First-principles data

| compound | space group | method | result |
|---|---|---|---|
| Hf6CuTe2 | P-62m, No. 189 | r²SCAN | mean Bader basin volume (Hf) 18.1 Å³; mean Bader basin volume (Cu) 19.1 Å³; mean Bader basin volume (Te) 29.1 Å³ |
| NbV3W2 | Cmmm, No. 65 | r²SCAN | colour CIELAB (L*) 80; colour CIELAB (a*) -1; colour CIELAB (b*) 1; colour CIELAB (C*) 1 |
| Au4Ga3 | I4/mmm, No. 139 | r²SCAN | permittivity at 633 nm (ε1) -17; permittivity at 633 nm (ε2) 25 |
| Sr2PtGa4Sn2 | I4/mmm, No. 139 | r²SCAN | quadrupole coupling size (Ga) 15.3 MHz; highest NQR line (Ga) 8.10 MHz; field gradient Vzz (Sn) 1.27 ×10²¹ V/m²; field gradient's asymmetry (Sn) 0.00 |
| CoRh3 | Imm2, No. 44 | r²SCAN | formation energy 0.01 eV per atom |
| CsRb2LuTe3 | C2/m | r2SCAN+rVV10 | energy above hull 66 meV/atom; cohesive energy 3.44 eV/atom; density 4.21 g/cm³; formation energy with spin-orbit coupling -1.358 eV/atom |
| MnAmOTe2 | C2/m | r²SCAN | shear modulus 23.6 GPa; Young's modulus 62.3 GPa; Poisson ratio 0.32; density 8.44 g/cm³; hydrostatic bulk modulus 53.3 GPa; universal anisotropy index 1.4 |
| C11H17N3O4S | P-1, No. 2 | r2SCAN with spin–orbit coupling | r2SCAN gap with the coupling 2.66 eV |
| AgMgUS4 | Imma, No. 74 | r²SCAN | band centre from the valence band top (filled shells, S 3p) -2.28 eV |
| ScTa5C5 | C2/m | r²SCAN | plasma frequency 3.53 eV; rms Fermi velocity 4.66 ×10⁵ m/s; resistivity times mean free path 20.0 ×10⁻¹⁶ Ω m²; lowest plasma frequency 3.27 eV; highest plasma frequency 3.80 eV; resistivity times mean free path along best axis 17.4 ×10⁻¹⁶ Ω m² |
| Ni5GeAs2 | Immm, No. 71 | r²SCAN | field gradient Vzz (Ge) 6.83 ×10²¹ V/m²; field gradient's asymmetry (Ge) 0.13; quadrupole coupling size (Ge) 32.4 MHz; highest NQR line (Ge) 5.39 MHz; field gradient Vzz (As) -10.5 ×10²¹ V/m²; field gradient's asymmetry (As) 0.38 |
| Li4VBr6F | Cm | r2SCAN+U+rVV10 | field gradient Vzz (V) 6.91 ×10²¹ V/m²; field gradient's asymmetry (V) 0.57; quadrupole coupling size (V) 8.68 MHz; highest NQR line (V) 1.80 MHz; field gradient Vzz (F) 1.53 ×10²¹ V/m²; field gradient's asymmetry (F) 0.92 |
| Hf2Zr | Cmcm, No. 63 | r²SCAN | plasma frequency 3.82 eV; rms Fermi velocity 4.54 ×10⁵ m/s; resistivity times mean free path 16.1 ×10⁻¹⁶ Ω m²; lowest plasma frequency 3.12 eV; highest plasma frequency 4.33 eV; resistivity times mean free path along best axis 11.7 ×10⁻¹⁶ Ω m² |
| RbTl4Br5 | Immm, No. 71 | r2SCAN+rVV10 | electrons per atom (filled shells, Rb 4p) 6.0; band centre from the valence band top (filled shells, Rb 4p) -9.96 eV; electrons per atom (filled shells, Tl 6s) 2.0; band centre from the valence band top (filled shells, Tl 6s) -3.81 eV; electrons per atom (filled shells, Tl 6p) 0.8; electrons per atom (filled shells, Br 4p) 5.4 |
| C8H8OS2 | P-1 | HSE06 | theoretical band gap 2.74 eV |
| Co3Ru | P6_3/mmc, No. 194 | r²SCAN | log moment slope with log volume 1.77; hydrostatic bulk modulus 194 GPa |